Hf2ZrN2 (R3m), (11-20) surface, 9.6 Å film; r2SCAN meta-GGA; mean distance to the nearest neighbour 2.139 Å; distance between the film's outermost nuclei 8.041 Å; shortest distance between two atoms 2.010 Å
Al2PAs, (110)-oriented slab, thickness ≈ 8 Å; HISS+SOC; calculated smallest direct gap 2.494 eV
Y4Ni2AlGa (P4/mmm, #123); BEEF-vdW; calculated band gap 0.00 eV
V3Ru2Ga2 (R-3m, #166), (10-11) facet, film thickness 7.2 Å; PET-OMAD-S (machine-learned potential); surface energy 2.72 J/m2
OsCd2C6N6 (P-31m, #162), S_N defect, 1/18 substitution; r2SCAN+rVV10; net spin moment of the cell 1 μB; largest spin moment on one atom 0.333 μB
Pt2Cu, (001) film, about 11 Å thick; GGA-PBEsol; work function 5.80 eV
Mg2Pt3Pd8 (P-1); GGA-PBEsol; lowest optical phonon at the zone centre (negative if imaginary) 79.17 cm⁻¹
In2Ga2TeSe2S (Pm); PET-OMAD-S+D3(BJ) (machine-learned potential); energy of formation -0.43 eV/atom
ScPt5Zn4 (P4/mmm, #123), (101) facet, film thickness 11.4 Å; SOGGA (remark: doubtful: it includes the strain energy of another functional's geometry); surface energy 2.05 J/m2
MgCu6O8 (Fm-3m, #225), neutral v_Cu defect, 30-atom supercell; PBEsol+DMFT; largest lasting moment of a d shell in the paramagnet 0.405 μB; largest instantaneous moment of a d shell 0.883 μB
Ca3InN3 (P63/m); rMS-RPBEl; calculated smallest direct gap 1.128 eV
SrRh2As2 (P2_1/c, #14); GGA-PBEsol; density of states within about 0.4 eV of the Fermi level 0.433 states/eV per atom; shear modulus (Hill average) 37.72 GPa; Young's modulus (Hill average) 97.67 GPa; Poisson's ratio (Hill average) 0.295; longitudinal speed of sound in a polycrystal 4.140 km/s; transverse speed of sound in a polycrystal 2.233 km/s
RuAl5 (I4/mcm, #140), Si_Al defect (2-fold site), 10% Si substitution; PBEsol+DMFT; largest lasting moment of a d shell in the paramagnet 0.000 μB; largest instantaneous moment of a d shell 1.359 μB
Fe2Pd7 (Fmmm, #69); GGA-PBEsol; lattice constant a 3.859 Å; lattice constant b 11.28 Å; lattice constant c 11.61 Å
MoCr, (010) film, about 11 Å thick ({110} on the underlying cubic axes), with V for the outermost Cr; LDA (VWN); density of states within about 0.2 eV of the Fermi level 0.888 states/eV per atom
SrMgTiPt2 (I-4m2, #119); GGA-PBEsol (remark: without LO-TO splitting); top optical phonon 316 cm-1
SrAuBi (P-6m2, #187), (11-20) facet, film thickness 7.2 Å; GGA-PBEsol; density of states within about 0.2 eV of the Fermi level 0.385 states/eV per atom
MgH2OCl2 (Pnma, #62), (100) facet, film thickness 13.2 Å; MACE-MPA-0 (machine-learned potential); surface energy 0.16 J/m2
HfAgCuIn, (110)-oriented slab, thickness ≈ 14 Å; TM; work function 4.38 eV
Pd6MgIn (Cmmm, #65); GGA-PBEsol; volume 15.3 Å³/atom
NbMoS2Se2, P_S defect (next to 1 Mo and 2 Nb) in a sheet, 1/12 substitution; HSE06 hybrid DFT (remark: doubtful: it includes the strain energy of another functional's geometry); substitution energy 1.84 eV
TmMnO3 (Pnma, #62), (001) facet, film thickness 5.2 Å; PBEsol+DMFT; largest lasting moment of a d shell in the paramagnet 3.817 μB; largest instantaneous moment of a d shell 3.913 μB
CrPd5Au6 (Immm); PET-OMat-S (machine-learned potential) (remark: not the ground state); bulk modulus 120 GPa
Ba2Sr8Mg (C2/m, #12); r2SCAN meta-GGA; energy of formation 0.03 eV/atom
Sc2Rh3Ga (P-3m1, #164), (10-10) facet, film thickness 3.8 Å; r2SCAN+SOC (remark: doubtful: it includes the strain energy of another functional's geometry); surface energy 1.97 J/m2
Mg2Hg3Zn2Te7 (P1), In substituting for Zn (site 1 of 2), 1 in 4; r2SCAN meta-GGA (remark: doubtful); substitution energy 0.83 eV
YLuO3 (R-3), (0001) surface, 9.9 Å film; GAM; calculated band gap 2.40 eV
MnCuGa (P-6m2, #187); PET-OMat-S (machine-learned potential); lowest optical phonon at the zone centre (negative if imaginary) 43.44 cm⁻¹
Sc2Zr2Fe2Si3Ge (Cm, #8); r2SCAN+rVV10; volume 16.1 Å³/atom
BiGaSe3 (P2_1/m, #11), (010) facet, film thickness 3.9 Å; GGA-PBEsol; calculated smallest direct gap 2.148 eV
BaSr2Mg2In2 (R-3m, #166), (11-20) facet, film thickness 13.0 Å; r2SCAN meta-GGA; surface energy 0.68 J/m2
Cd2SeTe (Pmc2_1, #26); vdW-DF3-opt1; calculated band gap 0.37 eV